orthorhombic Zr3Co4Ge4 in Immm, biaxially strained by -2.4% in the (001) plane, cell otherwise fixed by r2SCAN -> mean distance to the nearest neighbour 2.441 Å, shortest distance from Ge to its first shell of neighbours 2.325 Å, longest distance from Ge to its first shell of neighbours 2.816 Å
triclinic I8BrCl3 in P1, biaxially strained by -2.25% in the (100) plane, cell otherwise fixed by r2SCAN+D3(BJ) -> mean distance to the nearest neighbour 2.658 Å, shortest distance from I to its first shell of neighbours 2.402 Å, longest distance from I to its first shell of neighbours 3.565 Å
tetragonal Ba3Ti2Se6 in I4/mmm, in the Ba3Ti2S6 lattice by PBEsol -> mean distance to the nearest neighbour 2.575 Å, mean distance from the Se site to its first shell of neighbours 2.399 Å
tetragonal YSi2NbO8 in I-4m2, in the LaSi2NbO8 lattice by r2SCAN -> mean distance to the nearest neighbour 1.749 Å, mean distance from the Y site to its 8 nearest neighbours 2.342 Å
rhombohedral Li7TaO6 in R3, biaxially strained by -2.25% in the (11-20) plane, cell otherwise fixed by r2SCAN -> mean distance to the nearest neighbour 1.878 Å, shortest distance from O to its first shell of neighbours 1.816 Å, longest distance from O to its first shell of neighbours 2.069 Å
tetragonal CsK3Te2 in P-4m2, in the CsK3Se2 lattice by r2SCAN -> mean distance to the nearest neighbour 3.399 Å, mean distance from the Te site to its 8 nearest neighbours 3.426 Å
In2AlAs3 in Imm2, on the lattice of In2AlP3 by r2SCAN -> mean distance to the nearest neighbour 2.434 Å, mean distance from the As site to its 4 nearest neighbours 2.495 Å
InAl2Se3 in C2/m, on the lattice of InAl2Te3 by r2SCAN+D3(BJ) -> mean distance to the nearest neighbour 2.513 Å, mean distance from the Se site to its 3 nearest neighbours 2.596 Å